K2Ni3ZrF12 in R-3m by PBE+U -> magnetization M 0.11 Bohr magnetons per atom
β-Sn in I41/amd by PBEsol -> DOS within ~0.2 eV of E_F 0.467 states/eV per atom, mean carrier speed at the Fermi energy 12.91 10⁵ m/s, energy difference ΔE relative to the diamond-type (A4) structure -24.57 meV per atom
Na4LuCrO5 in Cmcm by r2SCAN -> maximum spin magnetic moment on a single atom 2.820 Bohr magnetons
HfSn3S7Se in Pm by r²SCAN+rVV10 -> cell volume per atom 23.4 Å³ per atom